Calculated properties

Calculations on the clean NiAl(110) surface after uptake of 4.3 Br atoms/nm² (cell area 0.92 nm²) with r²SCAN+rVV10 (remark: from a provisional projection) yield a ⟨ICOHP⟩ of intact Al–Ni back bonds, before modification, surface Al sites taking up 1 added Br of -1.42 eV and a bond-averaged ICOHP for intact back bonds from surface Al with 1 added Br to neighboring Ni, after modification of -1.32 eV.
With r²SCAN+rVV10, we obtain for initially clean Ni(100) after adsorption of 12.5 N atoms per nm² (cell area 0.96 nm²) (remark: a lower structure may exist; a rebuilt layer, which a real surface needn't reach; from a provisional projection; its electronic state is in doubt; the slab may be too thin) an initial-state average ICOHP of the back bonds to Ni left unbroken, for surface Ni that gains 1 added N neighbours of -1.01 eV and a final-state average ICOHP of the unbroken back bonds to Ni of surface Ni atoms having 1 added N neighbours of -0.81 eV.
Calculations on the initially bare NiSi(010) surface (Pnma, shortest axis b) at an adsorbed Br coverage of 10.6 nm⁻² (cell area 1.13 nm²) with r²SCAN+rVV10 (remark: a rebuilt layer, which a real surface needn't reach; from a provisional projection; the starting surface has a lower form) yield an average ICOHP of uncleaved silicon–nickel back bonds before the surface is modified (raised surface Si with 3 added Br attached) of -2.27 eV and an average ICOHP of the intact Si–Ni back bonds after modification for a lifted surface Si atom bonded to 3 added Br of -3.33 eV.